Q: What does r²SCAN+SOC give for CuIn2AsSe2 (I-4m2, #119)?
A: The volume per atom is 25.9 Å^3/atom.

Task: estimate the r2SCAN meta-GGA result for Sc3ZrIn2C2 (P-3m1, #164).
Answer: formation enthalpy -0.75 eV per atom

Q: What does GGA-PBEsol give for Ti5In3 (Cmmm, #65) (in the Ti5Mg3 lattice)?
A: The Debye temperature Θ_D from the average sound velocity is 357.5 K.

Q: What does GGA-PBEsol give for FeCo4Ni2 (R3m) (-1% biaxial strain in the (0001) plane)?
A: The volume per atom is 10.3 Å^3/atom.